magnesium monoxide (Fm-3m), stretched along [111], otherwise unconstrained / r2SCAN / Mg-O bond length (most elongated bond of this type) under a tensile strain of 0% 2.098 Å / Mg-O bond length (most elongated bond of this type) under a tensile strain of 1% 2.103 Å / Mg-O bond length (most elongated bond of this type) under a tensile strain of 2.5% 2.111 Å / Mg-O bond length (most elongated bond of this type) under a tensile strain of 5% 2.126 Å / Mg-O bond length (most elongated bond of this type) under a tensile strain of 7.5% 2.142 Å / Mg-O bond length (most elongated bond of this type) under a tensile strain of 10% 2.160 Å